Calculated properties

r2SCAN+rVV10 gives C4O8N8Cl4 (P21/c) a mean net atomic charge of C from Bader analysis of 0.86 e, a mean net atomic charge of O from Bader analysis of -0.42 e, a mean net atomic charge of N from Bader analysis of -0.04 e and a mean net atomic charge of Cl from Bader analysis of 0.07 e.
r2SCAN meta-GGA predicts that CaY5Al4 (P4/mmm, #123) has an average Bader volume of Ca of 20.1 Å3, an average Bader volume of Y of 23.8 Å3 and an average Bader volume of Al of 30.9 Å3.
r2SCAN + SOC predicts that Na4LiBr5 (R-3m) has a spin splitting of the valence band of 0.00 meV, a linear-in-k valence-band spin-splitting parameter of 0.00 eV Å, a magnitude of the conduction-band spin splitting of 0.00 meV and a conduction-band spin-splitting coefficient α of 0.00 eV Å.
r2SCAN meta-GGA gives LaRhIr2B2 (Cmmm, #65) a Re ε_r at 633 nm wavelength of 0.90 and an ε_2 at 633 nm of 23.
r2SCAN meta-GGA gives Zr2AgIn (I4/mmm, #139) a CIE 1976 lightness of 73, a CIELAB red-green coordinate a* of 2, a color parameter b* of -2 and a colour coordinate C* (CIELAB) of 3.
r2SCAN+rVV10 predicts that CmPoBr (P4/nmm, #129) has an average Bader charge of Cm of 1.71 e, a mean net atomic charge of Po from Bader analysis of -0.99 e and a mean net atomic charge of Br from Bader analysis of -0.71 e.
r2SCAN+U gives K4SrNp3O12 (Im-3m, #229) a mean net atomic charge of K from Bader analysis of 0.87 e, a mean net atomic charge of Sr from Bader analysis of 1.64 e, a mean net atomic charge of Np from Bader analysis of 2.83 e and a mean net atomic charge of O from Bader analysis of -1.13 e.
r2SCAN meta-GGA gives Sc3MgHf2 (P4/mmm, #123) (remark: metallic, and in good metals electrons carry most of the heat) a B/G of 1.76, a longitudinal acoustic velocity of 4.30 km s⁻¹, a transverse speed of sound of 2.45 km s⁻¹, a v_m of 2.72 km s⁻¹, a T_Debye of 283 K and a κ_L,min of 0.63 W/mK.
r2SCAN+rVV10 gives Pt2SnTe3 (P-3m1) a mean net atomic charge of Pt from Bader analysis of -0.62 e, a mean net atomic charge of Sn from Bader analysis of 0.72 e and a mean net atomic charge of Te from Bader analysis of 0.18 e.
r2SCAN+rVV10 gives Bi3Te4 (R-3m, #166) a ħω_p (intraband, unscreened) of 3.68 eV, a minimum unscreened ħω_p over polarizations of 2.57 eV, a lowest plasmon excitation energy of 6.12 eV, a percentage of solar radiation absorbed by an opaque slab of 35 %, a visible light transmittance of a 10 nm film of 7 % and a spectral width of the hyperbolic regime of 0.00 eV.
r2SCAN meta-GGA predicts that Mn6CoRu5 (Immm, #71) has a magnetization of 1.46 T and a degree of spin polarisation at the Fermi energy of 68 %.
r2SCAN+rVV10 predicts that C10H14O2 (P2_1, #4) has a cell volume per atom of 8.4 Å³ per atom.